{"compound": "BaRhSb2", "space_group": "Cmcm, orthorhombic", "method": "DFT (PBEsol)", "net magnetic moment μ [μB per atom]": 0.00}
{"compound": "AlAsSe3", "space_group": "Cmc2_1, orthorhombic", "method": "r²SCAN+rVV10", "net magnetic moment μ [μB per atom]": 0.00}
{"compound": "PbIn2S4", "space_group": "Pnma, orthorhombic", "method": "r²SCAN+rVV10", "net magnetic moment μ [μB per atom]": 0.00}
{"compound": "Ag2SnTe3", "space_group": "Cc, monoclinic", "method": "r²SCAN+rVV10", "net magnetic moment μ [μB per atom]": 0.00}
{"compound": "Ba2InSbTe5", "space_group": "Pnma, orthorhombic", "method": "r²SCANh", "net magnetic moment μ [μB per atom]": 0.00}
{"compound": "Sb8Se3", "space_group": "R-3m", "method": "DFT (r2SCAN)", "net magnetic moment μ [μB per atom]": 0.00}
{"compound": "ThGe2", "space_group": "Cmcm", "method": "DFT (r2SCAN)", "net magnetic moment μ [μB per atom]": 0.00}
{"compound": "SrIn2Te2Se2", "space_group": "Cccm, orthorhombic", "method": "r²SCAN+rVV10", "net magnetic moment μ [μB per atom]": 0.00}
{"compound": "SrBe(PO4)F", "space_group": "Cc, monoclinic", "method": "r²SCAN+rVV10", "net magnetic moment μ [μB per atom]": 0.00}
{"compound": "La6As5Se", "space_group": "C2/m", "method": "DFT (PBEsol)", "net magnetic moment μ [μB per atom]": 0.00}
{"compound": "Zr5Hg3", "space_group": "I4/mcm, tetragonal", "method": "DFT (r2SCAN)", "net magnetic moment μ [μB per atom]": 0.40}
{"compound": "Al4SnSb2Te", "space_group": "I-42m", "method": "HSE06+D3", "net magnetic moment μ [μB per atom]": 0.00}